Relaxed structures from a DFT study of an As vacancy near the interface of pseudomorphic In0.5Ga0.5As on InP(001)

They can include metastable forms and reference structures, such as a clean host or a free molecule. Learned potentials proposed many of the starting structures, and made any amorphous part.

A periodic cell (As55Ga24In72P40, charge -3), relaxed in HSE06:
191
Lattice="11.8138 0 0 0 11.8138 0 0 0 35.5036" pbc="T T T"
As 4.371 1.57 0.742
As 10.278 1.57 0.743
As 1.525 4.349 0.743
As 7.432 4.349 0.742
As 4.37 7.476 0.743
As 10.277 7.477 0.743
As 1.525 10.256 0.742
As 7.432 10.256 0.742
In 5.899 0.007 2.194
In 11.806 0.007 2.196
Ga 2.946 2.962 2.225
Ga 8.852 2.964 2.223
In 5.899 5.914 2.196
In 11.806 5.914 2.195
Ga 2.945 8.869 2.223
Ga 8.852 8.87 2.225
As 1.582 1.478 3.678
As 7.488 1.481 3.674
As 4.295 4.459 3.678
As 10.201 4.461 3.677
As 1.581 7.385 3.676
As 7.488 7.386 3.679
As 4.292 10.367 3.675
As 10.2 10.368 3.679
In 11.796 2.971 5.149
In 5.886 8.88 5.148
In 11.796 8.876 5.149
Ga 2.936 0.017 5.17
Ga 8.839 0.023 5.167
In 5.891 2.97 5.15
Ga 2.935 5.926 5.168
Ga 8.843 5.926 5.17
As 4.299 1.497 6.622
As 10.202 1.502 6.621
As 1.557 4.46 6.62
As 7.467 4.458 6.623
As 4.295 7.407 6.621
As 10.203 7.408 6.624
As 1.559 10.363 6.622
As 7.457 10.376 6.617
In 5.876 0.03 8.137
In 11.782 0.025 8.12
Ga 2.926 2.982 8.095
Ga 8.833 2.983 8.106
In 5.88 5.936 8.121
In 11.786 5.934 8.127
Ga 2.925 8.886 8.104
Ga 8.825 8.899 8.089
As 1.555 1.523 9.557
As 7.466 1.527 9.579
As 4.282 4.452 9.561
As 10.186 4.457 9.575
As 1.553 7.431 9.574
As 7.459 7.446 9.557
As 4.275 10.356 9.577
As 10.176 10.364 9.561
Ga 2.923 5.94 11.046
Ga 8.818 5.968 11.042
Ga 2.896 0.033 11.052
Ga 8.822 0.034 11.063
In 5.875 3.005 11.085
In 11.778 2.98 11.073
In 5.872 8.899 11.089
In 11.761 8.902 11.073
As 4.284 1.489 12.495
As 10.189 1.503 12.523
As 1.545 4.487 12.508
As 7.437 4.547 12.509
As 4.275 7.4 12.52
As 10.182 7.412 12.528
As 1.496 10.414 12.519
As 7.461 10.388 12.529
Ga 8.806 3.038 13.942
In 5.863 0.043 14.049
Ga 2.917 2.98 13.957
In 11.775 5.948 14.042
Ga 2.885 8.91 13.952
Ga 8.822 8.898 14.032
In 11.714 0.023 14.108
In 5.875 5.999 14.1
As 1.571 1.541 15.45
As 7.48 1.594 15.393
As 4.264 4.427 15.446
As 4.266 10.299 15.412
As 10.176 4.452 15.466
As 1.543 7.46 15.468
As 7.422 7.537 15.555
As 10.07 10.387 15.561
Ga 3.001 0.044 16.872
In 5.848 2.933 16.95
Ga 2.915 5.923 16.906
Ga 8.817 5.981 16.919
In 11.793 2.985 16.973
In 11.737 8.915 16.984
Ga 8.534 0.033 17.095
In 5.921 9.14 17.179
As 10.282 1.381 18.334
As 4.371 7.285 18.316
As 1.577 10.428 18.348
As 4.594 1.152 18.407
As 1.559 4.499 18.391
As 7.453 4.493 18.356
As 10.149 7.417 18.452
In 6.78 11.082 19.125
In 3.082 2.82 19.843
In 8.868 2.893 19.936
In 5.909 5.904 19.923
In 11.786 5.945 19.935
In 3.041 8.874 19.932
In 0.016 11.81 19.928
In 8.632 9.089 20.024
P 7.337 1.289 21.193
P 4.644 10.384 21.208
P 1.538 1.453 21.385
P 4.479 4.348 21.375
P 10.374 4.387 21.397
P 1.513 7.381 21.39
P 10.431 10.296 21.445
P 7.387 7.327 21.453
In 5.999 2.814 22.745
In 3.087 11.713 22.725
In 8.875 0.015 22.763
In 0.054 2.917 22.845
In 2.992 5.854 22.807
In 5.871 8.858 22.806
In 8.882 5.848 22.858
In 0.072 8.834 22.895
P 4.47 1.426 24.295
P 10.366 1.444 24.322
P 7.402 4.342 24.316
P 1.516 4.405 24.337
P 4.448 7.339 24.328
P 10.366 7.346 24.342
P 1.571 10.329 24.33
P 7.418 10.314 24.295
In 3.005 2.905 25.758
In 8.895 2.912 25.787
In 0.031 5.877 25.792
In 5.939 5.855 25.755
In 2.994 8.823 25.793
In 8.877 8.845 25.765
In 0.046 11.783 25.759
In 5.947 11.778 25.756
P 7.408 1.441 27.281
P 1.508 1.452 27.271
P 4.457 4.399 27.273
P 10.363 4.403 27.285
P 1.501 7.358 27.289
P 7.404 7.351 27.262
P 4.471 10.313 27.28
P 10.368 10.316 27.266
In 0.031 2.926 28.734
In 5.933 2.926 28.732
In 2.981 5.877 28.736
In 8.88 5.888 28.733
In 0.019 8.841 28.734
In 5.938 8.831 28.732
In 2.982 11.788 28.731
In 8.889 11.785 28.735
P 4.442 1.466 30.23
P 10.351 1.467 30.229
P 1.499 4.405 30.233
P 7.404 4.407 30.228
P 4.444 7.373 30.229
P 10.346 7.376 30.23
P 1.498 10.315 30.228
P 7.409 10.309 30.231
In 2.97 2.937 31.714
In 8.876 2.94 31.71
In 0.014 5.893 31.676
In 5.922 5.891 31.678
In 2.968 8.845 31.71
In 8.876 8.845 31.717
In 0.016 11.799 31.678
In 5.924 11.797 31.675
P 1.478 1.449 33.185
P 7.385 1.449 33.182
P 4.443 4.444 33.185
P 10.35 4.445 33.184
P 1.477 7.357 33.183
P 7.384 7.355 33.186
P 4.443 10.351 33.183
P 10.351 10.352 33.186
In 0.005 2.949 34.636
In 5.913 2.948 34.636
In 0.005 8.855 34.637
In 5.911 8.855 34.637
In 2.958 5.903 34.682
In 8.866 5.903 34.683
In 2.959 11.809 34.682
In 8.866 11.81 34.683

A periodic cell (As111Ga48In144P80, charge +3), relaxed in HSE06:
383
Lattice="11.8138 11.8138 0 -11.8138 11.8138 0 0 0 35.5036" pbc="T T T"
As -1.536 1.57 0.747
As 1.535 4.339 0.747
As -7.443 7.477 0.747
As -1.536 7.478 0.747
As 4.371 7.477 0.746
As -4.372 10.246 0.746
As 1.534 10.246 0.746
As 7.442 10.246 0.746
As -7.442 13.384 0.746
As -1.536 13.384 0.746
As 4.371 13.384 0.747
As -4.372 16.153 0.745
As 1.535 16.153 0.746
As 7.441 16.153 0.748
As -1.536 19.29 0.746
As 1.535 22.059 0.747
In 0.001 0.003 2.175
Ga -2.953 2.956 2.227
Ga 2.954 2.955 2.226
In -5.907 5.91 2.176
In 0 5.909 2.175
In 5.908 5.909 2.173
Ga -8.86 8.862 2.227
Ga -2.954 8.863 2.227
Ga 2.953 8.863 2.225
Ga 8.861 8.862 2.226
In -5.906 11.816 2.174
In 0 11.816 2.174
In 5.907 11.816 2.174
Ga -2.953 14.77 2.225
Ga 2.953 14.769 2.226
In 0.001 17.723 2.174
As -1.597 4.458 3.669
As 4.311 4.457 3.668
As -4.31 7.363 3.67
As 1.597 7.362 3.668
As -7.503 10.364 3.668
As -1.598 10.366 3.668
As 4.309 10.364 3.668
As 10.217 10.364 3.668
As -10.215 13.268 3.669
As -4.308 13.269 3.667
As 1.597 13.269 3.668
As 7.504 13.269 3.668
As -1.597 16.271 3.667
As 4.309 16.271 3.669
As -4.309 19.175 3.668
As 1.598 19.175 3.668
In 0.002 2.958 5.104
Ga 2.955 5.911 5.148
In -5.907 8.865 5.108
In 0 8.865 5.104
In 5.907 8.863 5.103
Ga 2.953 11.817 5.149
Ga 8.862 11.818 5.148
In -5.905 14.77 5.104
In 0 14.77 5.106
In 5.907 14.771 5.105
Ga -2.952 17.723 5.149
In 0.002 20.677 5.104
Ga -2.953 5.913 5.15
Ga -8.857 11.817 5.15
Ga -2.952 11.82 5.15
Ga 2.953 17.724 5.151
As -4.324 4.427 6.599
As 1.587 4.426 6.599
As -1.584 7.4 6.601
As 4.324 7.397 6.599
As -10.226 10.329 6.599
As -4.323 10.336 6.6
As 1.583 10.333 6.6
As 7.492 10.331 6.597
As -7.487 13.303 6.601
As -1.584 13.305 6.603
As 4.321 13.305 6.6
As 10.231 13.305 6.599
As -4.319 16.237 6.599
As 1.584 16.238 6.601
As -1.582 19.209 6.6
As 4.322 19.211 6.602
In 0.008 0.007 8.051
Ga -2.949 2.964 8.054
Ga 2.958 2.959 8.057
In -5.907 5.912 8.059
In 0.004 5.915 8.054
In 5.908 5.908 8.052
Ga -8.859 8.865 8.064
Ga -2.953 8.871 8.059
Ga 2.951 8.864 8.056
Ga 8.862 8.865 8.055
In -5.903 11.821 8.062
In 0.001 11.819 8.059
In 5.908 11.819 8.051
Ga -2.953 14.772 8.065
Ga 2.952 14.772 8.061
In 0.001 17.724 8.059
As -1.59 4.442 9.529
As 4.32 4.436 9.533
As -4.318 7.396 9.528
As 1.594 7.389 9.535
As -7.494 10.342 9.535
As -1.593 10.349 9.535
As 4.312 10.348 9.528
As 10.229 10.343 9.526
As -10.215 13.293 9.53
As -4.312 13.296 9.541
As 1.59 13.296 9.537
As 7.498 13.3 9.525
As -1.588 16.249 9.539
As 4.311 16.253 9.534
As -4.311 19.197 9.528
As 1.594 19.195 9.537
In 0.013 2.97 10.975
Ga -2.947 5.931 10.977
Ga 2.953 5.907 10.987
In -5.906 8.866 10.997
In -0.006 8.863 10.985
In 5.896 8.853 10.966
Ga -8.849 11.825 10.989
Ga -2.953 11.819 11.002
Ga 2.952 11.819 10.989
Ga 8.877 11.836 10.965
In -5.91 14.77 10.994
In 0 14.77 11
In 5.906 14.776 10.982
Ga -2.953 17.725 10.99
Ga 2.954 17.724 11.003
In 0.002 20.678 10.984
As -4.334 4.471 12.443
As 7.493 10.353 12.426
As 1.589 4.443 12.469
As -1.585 7.387 12.47
As 4.326 7.381 12.469
As -10.212 10.335 12.457
As -4.322 10.348 12.471
As 1.572 10.357 12.464
As -7.487 13.287 12.477
As -1.583 13.291 12.48
As 4.318 13.297 12.468
As 10.239 13.298 12.456
As -4.31 16.249 12.473
As 1.585 16.251 12.481
As -1.577 19.19 12.472
As 4.322 19.195 12.476
Ga -2.925 3.025 13.847
Ga 8.854 8.887 13.849
Ga 2.957 2.962 13.906
In 0.005 5.918 13.939
Ga -8.85 8.866 13.923
Ga -2.955 8.869 13.913
Ga 2.92 8.851 13.88
In -11.764 11.843 13.906
In 5.925 11.815 13.895
Ga -2.956 14.761 13.928
Ga 2.954 14.77 13.924
In -5.911 17.702 13.934
In -5.904 5.922 13.96
In -5.902 11.814 13.954
In -0.008 11.814 13.964
In 0.003 17.72 13.962
As 7.479 13.387 15.337
As -1.594 4.424 15.404
As 4.312 4.409 15.417
As -4.31 7.419 15.411
As 1.594 7.412 15.414
As -7.496 10.317 15.413
As -1.605 10.319 15.414
As 10.255 10.289 15.376
As 4.282 10.369 15.373
As -10.208 13.321 15.414
As -4.308 13.309 15.416
As 1.598 13.315 15.419
As -1.593 16.223 15.418
As 4.31 16.226 15.413
As -4.254 19.221 15.406
As 1.601 19.217 15.413
Ga 9.199 12.148 16.483
In 5.592 8.536 16.607
Ga -2.941 5.937 16.841
Ga 2.906 5.867 16.842
Ga -8.834 11.827 16.844
In 0.012 2.977 16.884
In -5.902 8.868 16.91
In -0.022 8.855 16.894
Ga -2.96 11.809 16.863
Ga 2.902 11.798 16.875
In -5.915 14.747 16.897
In -0.011 14.754 16.914
In 5.935 14.831 16.915
Ga -2.967 17.667 16.879
Ga 2.966 17.73 16.864
In 0.063 20.702 16.919
As -4.368 4.571 18.346
As -10.231 10.432 18.349
As 4.399 13.191 18.301
As 1.542 16.326 18.333
As -1.519 19.109 18.309
As 4.377 19.111 18.347
As 1.518 4.511 18.368
As 4.313 7.236 18.411
As -1.539 7.298 18.352
As -4.373 10.43 18.351
As 1.5 10.428 18.35
As -7.438 13.197 18.353
As -1.54 13.194 18.35
As 10.276 13.201 18.368
As -4.373 16.3 18.353
In -2.973 3.007 19.889
In -8.835 8.851 19.928
In -2.96 8.866 19.912
In 2.883 8.866 19.911
In -11.766 11.793 19.935
In -2.948 14.743 19.928
In -8.861 14.751 19.911
In 2.949 14.778 19.92
In -5.914 5.93 19.973
In -0.02 5.911 19.961
In -5.902 11.809 19.959
In -0.022 11.819 19.973
In -5.902 17.652 19.959
In 0.03 17.696 19.97
In -2.676 20.343 20.247
In 5.603 12.069 20.273
P 1.46 1.491 21.409
P -1.478 4.401 21.411
P -4.435 7.411 21.414
P 1.456 7.394 21.421
P -7.372 10.317 21.415
P -1.477 10.313 21.414
P -4.439 13.305 21.415
P 1.476 13.306 21.406
P 7.416 13.322 21.429
P -7.391 16.207 21.419
P -1.47 16.221 21.407
P 4.443 16.219 21.408
P 1.474 19.218 21.41
P -1.452 22.162 21.436
P 7.324 7.349 21.471
P 4.391 10.258 21.462
In -0.004 2.949 22.913
In -2.958 5.912 22.875
In 2.944 5.897 22.88
In -5.904 8.863 22.919
In -0.019 8.856 22.917
In -8.857 11.809 22.874
In -2.958 11.809 22.883
In 2.902 11.82 22.931
In 8.851 11.801 22.939
In -5.913 14.748 22.917
In 0.004 14.764 22.917
In 5.898 14.796 22.95
In -2.941 17.66 22.936
In 2.956 17.716 22.885
In 5.906 8.857 22.991
In 0.037 20.658 22.953
P -4.416 4.442 24.373
P 1.475 4.43 24.361
P -1.488 7.369 24.365
P 4.41 7.359 24.377
P -4.426 10.343 24.366
P 1.46 10.325 24.383
P 7.387 10.339 24.401
P -10.323 10.351 24.374
P -7.396 13.276 24.364
P -1.481 13.281 24.357
P 4.424 13.279 24.365
P 10.334 13.284 24.37
P -4.443 16.224 24.385
P 1.483 16.248 24.361
P -1.483 19.185 24.367
P 4.426 19.188 24.359
In 2.949 2.948 25.845
In -0.005 5.902 25.845
In -2.958 8.858 25.846
In -5.909 11.808 25.846
In -2.954 2.952 25.858
In -5.912 5.91 25.852
In -8.853 8.852 25.852
In 2.946 8.853 25.863
In -0.014 11.816 25.857
In 5.893 11.821 25.874
In -2.949 14.749 25.857
In 2.949 14.769 25.853
In -5.912 17.711 25.863
In 0.006 17.712 25.854
In -2.943 20.658 25.873
In 0 23.625 25.858
P 1.474 1.476 27.312
P -1.476 4.428 27.312
P 4.423 4.422 27.314
P -4.433 7.381 27.31
P 1.468 7.375 27.314
P -7.383 10.334 27.311
P -1.482 10.332 27.312
P 4.425 10.332 27.317
P -4.436 13.282 27.313
P 1.474 13.288 27.31
P 7.382 13.291 27.317
P -1.477 16.24 27.31
P 4.431 16.242 27.31
P -4.435 19.189 27.317
P 1.475 19.195 27.31
P -1.474 22.149 27.317
In -0.001 2.951 28.793
In -2.956 5.905 28.791
In 2.949 5.902 28.795
In -5.908 8.858 28.791
In -0.004 8.858 28.791
In 5.905 8.857 28.797
In -8.861 11.81 28.791
In -2.957 11.808 28.795
In 2.947 11.813 28.797
In 8.859 11.811 28.798
In -5.908 14.762 28.791
In 0 14.765 28.792
In 5.904 14.769 28.796
In -2.952 17.713 28.796
In 2.952 17.718 28.793
In 0.004 20.669 28.796
P -1.483 1.483 30.256
P 1.479 4.42 30.257
P -7.39 7.389 30.254
P -1.485 7.388 30.255
P 4.421 7.387 30.255
P -4.428 10.326 30.256
P 1.478 10.327 30.255
P 7.387 10.328 30.257
P -7.391 13.295 30.254
P -1.484 13.295 30.253
P 4.423 13.296 30.255
P -4.428 16.233 30.255
P 1.481 16.235 30.255
P 7.388 16.236 30.256
P -1.483 19.202 30.255
P 1.482 22.142 30.256
In 0 -0.001 31.713
In -5.908 5.907 31.713
In -0.002 5.906 31.713
In 5.906 5.905 31.712
In -5.909 11.812 31.712
In -0.002 11.813 31.712
In 5.905 11.814 31.714
In -2.954 14.765 31.749
In 0 17.719 31.713
In -2.955 2.953 31.751
In 2.953 2.951 31.75
In -8.86 8.859 31.75
In -2.955 8.858 31.751
In 2.952 8.859 31.75
In 8.86 8.858 31.751
In 2.952 14.767 31.751
P -1.472 4.451 33.2
P 4.435 4.451 33.199
P -4.437 7.361 33.2
P 1.469 7.361 33.199
P -7.379 10.358 33.2
P -1.472 10.358 33.199
P 4.434 10.358 33.199
P 10.342 10.358 33.199
P -10.344 13.268 33.2
P -4.437 13.268 33.198
P 1.469 13.268 33.198
P 7.377 13.269 33.2
P -1.472 16.264 33.198
P 4.435 16.265 33.199
P -4.437 19.175 33.199
P 1.47 19.176 33.199
In 0 2.954 34.65
In -5.907 8.861 34.65
In -0.001 8.861 34.649
In 5.907 8.861 34.649
In -5.907 14.767 34.649
In 0 14.768 34.649
In 0 20.675 34.65
In -2.954 5.907 34.698
In 2.953 5.907 34.697
In -8.861 11.814 34.697
In -2.954 11.814 34.696
In 2.953 11.814 34.697
In 8.86 11.814 34.697
In 5.906 14.768 34.65
In -2.953 17.721 34.696
In 2.953 17.721 34.697

A periodic cell (As111Ga48In144P80, charge +2, net moment 1 μB), relaxed in HSE06:
383
Lattice="11.8138 11.8138 0 -11.8138 11.8138 0 0 0 35.5036" pbc="T T T"
As -1.535 1.57 0.747
As 1.536 4.339 0.746
As -7.443 7.475 0.746
As -1.536 7.477 0.746
As 4.371 7.477 0.745
As -4.372 10.246 0.745
As 1.534 10.247 0.745
As 7.441 10.246 0.746
As -7.442 13.382 0.745
As -1.536 13.384 0.744
As 4.371 13.384 0.746
As -4.372 16.152 0.744
As 1.534 16.152 0.745
As 7.441 16.153 0.747
As -1.536 19.29 0.745
As 1.535 22.059 0.746
In 0.002 0.002 2.176
Ga -2.952 2.957 2.227
Ga 2.955 2.955 2.227
In -5.906 5.91 2.178
In 0.001 5.91 2.175
In 5.908 5.909 2.174
Ga -8.859 8.861 2.228
Ga -2.953 8.864 2.227
Ga 2.954 8.864 2.225
Ga 8.861 8.862 2.226
In -5.906 11.815 2.175
In 0 11.817 2.175
In 5.908 11.817 2.175
Ga -2.953 14.77 2.226
Ga 2.953 14.77 2.227
In 0 17.723 2.175
As -1.596 4.459 3.671
As 4.312 4.457 3.67
As -4.309 7.365 3.672
As 1.598 7.364 3.67
As -7.502 10.363 3.671
As -1.597 10.366 3.67
As 4.31 10.366 3.67
As 10.218 10.364 3.67
As -10.214 13.269 3.672
As -4.308 13.269 3.669
As 1.596 13.27 3.671
As 7.505 13.27 3.671
As -1.597 16.27 3.67
As 4.309 16.272 3.671
As -4.309 19.176 3.67
As 1.597 19.175 3.671
In 0.005 2.96 5.11
In -5.904 8.866 5.115
In 0.002 8.866 5.109
In 5.908 8.865 5.108
In -5.904 14.77 5.11
In 0 14.772 5.112
In 5.908 14.773 5.11
In 0.002 20.678 5.11
Ga -2.951 5.914 5.155
Ga 2.956 5.912 5.152
Ga -8.856 11.817 5.155
Ga -2.951 11.82 5.155
Ga 2.954 11.819 5.154
Ga 8.863 11.819 5.153
Ga -2.952 17.724 5.153
Ga 2.954 17.724 5.157
As -4.322 4.429 6.604
As 1.589 4.428 6.606
As -1.582 7.401 6.606
As 4.325 7.399 6.604
As -10.225 10.33 6.604
As -4.32 10.338 6.608
As 1.584 10.335 6.605
As 7.493 10.333 6.603
As -7.486 13.303 6.607
As -1.583 13.306 6.609
As 4.322 13.307 6.605
As 10.233 13.306 6.603
As -4.319 16.238 6.605
As 1.584 16.239 6.608
As -1.581 19.209 6.605
As 4.323 19.211 6.607
In 0.009 0.009 8.06
Ga -2.947 2.966 8.062
Ga 2.961 2.961 8.067
In -5.905 5.914 8.068
In 0.007 5.918 8.065
In 5.91 5.91 8.061
Ga -8.858 8.865 8.072
Ga -2.948 8.873 8.07
Ga 2.954 8.867 8.065
Ga 8.863 8.866 8.063
In -5.901 11.823 8.074
In 0.003 11.821 8.068
In 5.909 11.821 8.061
Ga -2.952 14.774 8.074
Ga 2.954 14.773 8.072
In 0.001 17.725 8.069
As -1.588 4.444 9.537
As 4.323 4.439 9.543
As -4.316 7.397 9.537
As 1.598 7.393 9.544
As -7.493 10.342 9.543
As -1.587 10.349 9.547
As 4.315 10.349 9.537
As 10.23 10.344 9.533
As -10.214 13.295 9.537
As 1.592 13.297 9.546
As 7.5 13.303 9.532
As -1.588 16.251 9.549
As 4.313 16.254 9.543
As -4.31 19.199 9.537
As 1.593 19.198 9.546
As -4.31 13.3 9.552
In 0.014 2.97 10.987
Ga -2.946 5.93 10.991
Ga 2.959 5.912 11
In -5.906 8.865 11.011
In 0.007 8.87 11.005
In 5.902 8.859 10.981
Ga -8.85 11.823 10.999
Ga -2.949 11.822 11.014
Ga 2.956 11.821 11.003
Ga 8.875 11.835 10.977
In -5.903 14.779 11.012
In 0.001 14.771 11.012
In 5.908 14.776 10.995
Ga -2.953 17.728 11.005
Ga 2.954 17.726 11.014
In 0 20.679 10.998
As 7.495 10.357 12.44
As 1.591 4.446 12.476
As -4.331 4.469 12.456
As -1.582 7.39 12.477
As 4.332 7.386 12.479
As -10.215 10.338 12.469
As -4.32 10.35 12.481
As 1.59 10.358 12.488
As -7.485 13.288 12.481
As -1.58 13.292 12.492
As 4.322 13.297 12.479
As 10.24 13.298 12.463
As -4.312 16.263 12.494
As 1.586 16.253 12.489
As -1.58 19.195 12.485
As 4.321 19.195 12.489
Ga -2.925 3.016 13.866
Ga 2.962 2.964 13.914
Ga -8.856 8.865 13.938
Ga -2.952 8.869 13.924
Ga 2.948 8.853 13.914
Ga 8.85 8.888 13.876
In -11.771 11.844 13.924
In 5.922 11.813 13.919
Ga -2.952 14.769 13.941
Ga 2.953 14.771 13.937
In -5.906 5.917 13.976
In 0.009 5.922 13.95
In 5.904 5.912 13.967
In -5.901 11.817 13.965
In -0.001 11.818 13.979
In 0.001 17.721 13.975
As -1.591 4.426 15.409
As 4.316 4.41 15.421
As -4.309 7.418 15.418
As 1.598 7.416 15.421
As -7.497 10.318 15.419
As -1.601 10.319 15.422
As 10.254 10.293 15.389
As 4.313 10.358 15.411
As -10.204 13.324 15.417
As -4.307 13.312 15.423
As 1.603 13.316 15.433
As 7.48 13.383 15.353
As -1.592 16.227 15.433
As 4.31 16.221 15.428
As -4.263 19.24 15.432
As 1.595 19.219 15.427
Ga 9.17 12.122 16.529
Ga 2.928 5.885 16.844
In 5.72 8.665 16.774
In 0.02 2.984 16.888
Ga -2.946 5.928 16.852
In -5.904 8.865 16.917
In -0.01 8.863 16.908
Ga -8.842 11.824 16.855
Ga -2.956 11.812 16.869
Ga 2.938 11.816 16.885
In -5.907 14.758 16.909
In -0.002 14.763 16.927
In 5.914 14.799 16.935
Ga -2.949 17.701 16.89
Ga 2.954 17.721 16.875
In 0.033 20.681 16.94
As -4.37 4.552 18.346
As -10.247 10.432 18.349
As 4.444 13.137 18.345
As 4.374 19.108 18.349
As 1.532 4.522 18.365
As 4.325 7.247 18.41
As -1.535 7.297 18.351
As -4.372 10.429 18.353
As 1.522 10.428 18.352
As -7.438 13.199 18.353
As -1.538 13.196 18.353
As 10.289 13.213 18.366
As -4.373 16.321 18.354
As 1.54 16.327 18.358
As -1.578 19.159 18.354
In -2.98 2.984 19.901
In -8.845 8.854 19.921
In -2.958 8.861 19.912
In 2.901 8.86 19.928
In -11.788 11.787 19.947
In -8.865 14.75 19.912
In 2.978 14.741 19.915
In -2.954 14.752 19.92
In -5.913 5.92 19.965
In -0.019 5.905 19.96
In -5.905 11.81 19.959
In -0.014 11.812 19.965
In 5.889 11.752 20.041
In -5.908 17.668 19.974
In -0.009 17.729 19.964
In -2.986 20.623 20.026
P 1.456 1.489 21.405
P -1.479 4.396 21.407
P -4.436 7.405 21.41
P 1.453 7.388 21.421
P -7.376 10.316 21.411
P -1.475 10.31 21.411
P 4.414 10.263 21.439
P 10.322 10.334 21.398
P -4.44 13.307 21.412
P 1.477 13.302 21.401
P 7.4 13.278 21.386
P -7.396 16.203 21.421
P -1.473 16.222 21.403
P 4.442 16.213 21.401
P 1.469 19.219 21.403
P 7.327 7.368 21.451
In -0.007 2.945 22.91
In -2.961 5.902 22.869
In 2.942 5.895 22.881
In -5.907 8.858 22.91
In -0.015 8.854 22.914
In -8.865 11.807 22.868
In -2.957 11.808 22.873
In 2.936 11.816 22.889
In 8.861 11.812 22.903
In -5.913 14.751 22.914
In 0.004 14.765 22.902
In 5.898 14.75 22.899
In -2.944 17.691 22.895
In 2.951 17.711 22.867
In -0.006 20.659 22.906
In 5.888 8.839 22.964
P -1.48 13.281 24.349
P 7.386 16.232 24.345
P 4.421 19.183 24.349
P 1.469 22.154 24.349
P 1.471 4.426 24.36
P -1.491 7.366 24.359
P 4.404 7.354 24.383
P -4.428 10.34 24.358
P 1.475 10.331 24.361
P 7.385 10.337 24.368
P -7.399 13.273 24.359
P 4.426 13.273 24.357
P 10.331 13.281 24.368
P -4.437 16.237 24.366
P 1.481 16.246 24.353
P -1.488 19.187 24.358
In -0.008 5.9 25.839
In -2.96 8.854 25.836
In -5.912 11.806 25.837
In -0.006 11.812 25.837
In 5.902 11.809 25.849
In -8.866 14.759 25.839
In -2.952 14.756 25.838
In 2.951 14.764 25.836
In 8.853 14.764 25.843
In 0.001 17.714 25.837
In 5.902 17.709 25.826
In -2.955 20.666 25.849
In 2.947 20.665 25.827
In -0.002 23.619 25.844
In 2.941 8.854 25.853
In -5.911 17.706 25.853
P 1.471 1.47 27.306
P -1.481 4.424 27.306
P -4.438 7.373 27.296
P 1.464 7.374 27.31
P 7.378 7.376 27.308
P -7.391 10.329 27.297
P -1.48 10.331 27.3
P 4.426 10.331 27.308
P -4.436 13.283 27.301
P 1.474 13.285 27.3
P 7.379 13.286 27.308
P -7.391 16.232 27.31
P -1.479 16.24 27.3
P 4.43 16.238 27.3
P 1.472 19.193 27.3
P -1.478 22.145 27.308
In -0.004 2.948 28.783
In -2.959 5.904 28.781
In 2.948 5.901 28.786
In -5.913 8.852 28.774
In -0.007 8.857 28.783
In 5.903 8.855 28.786
In -8.862 11.806 28.781
In -2.957 11.808 28.78
In 2.948 11.811 28.785
In 8.858 11.809 28.786
In -5.908 14.758 28.783
In -0.002 14.763 28.777
In 5.903 14.765 28.783
In -2.954 17.714 28.784
In 2.951 17.716 28.778
In 0 20.668 28.783
P -1.488 7.387 30.249
P -4.43 10.323 30.243
P 1.478 10.326 30.249
P -7.392 13.291 30.249
P -1.485 13.294 30.245
P 4.422 13.295 30.249
P -4.428 16.232 30.248
P 1.48 16.233 30.245
P 7.386 16.233 30.249
P -1.484 19.2 30.249
P 4.422 19.2 30.246
P 1.48 22.139 30.249
P 1.477 4.418 30.251
P 4.421 7.386 30.25
P 7.386 10.326 30.251
P 10.329 13.294 30.251
In -0.004 5.905 31.706
In 5.905 5.904 31.705
In -2.958 8.858 31.742
In 2.951 8.859 31.743
In 8.86 8.857 31.743
In -5.908 11.808 31.704
In -0.003 11.813 31.704
In 5.905 11.812 31.706
In 11.813 11.81 31.706
In -8.862 14.763 31.742
In -2.954 14.764 31.741
In 2.951 14.766 31.742
In 8.858 14.765 31.744
In 0 17.717 31.704
In 5.904 17.719 31.704
In 2.952 20.67 31.741
P -1.473 4.45 33.197
P 4.434 4.449 33.195
P -4.439 7.36 33.195
P 1.468 7.361 33.195
P -7.38 10.355 33.195
P -1.474 10.357 33.193
P 4.434 10.357 33.195
P 10.341 10.356 33.196
P -10.345 13.266 33.196
P -4.438 13.266 33.193
P 1.468 13.268 33.194
P 7.376 13.268 33.197
P -1.473 16.263 33.194
P 4.434 16.264 33.195
P -4.438 19.174 33.195
P 1.469 19.173 33.195
In 0 2.953 34.647
In -5.908 8.86 34.647
In -0.002 8.861 34.645
In 5.907 8.861 34.645
In -5.907 14.766 34.645
In 0 14.767 34.645
In 5.906 14.768 34.647
In 0.001 20.673 34.646
In -2.955 5.908 34.694
In 2.953 5.907 34.692
In -8.86 11.812 34.693
In -2.954 11.814 34.693
In 2.953 11.815 34.693
In 8.86 11.814 34.694
In -2.953 17.72 34.692
In 2.953 17.72 34.693
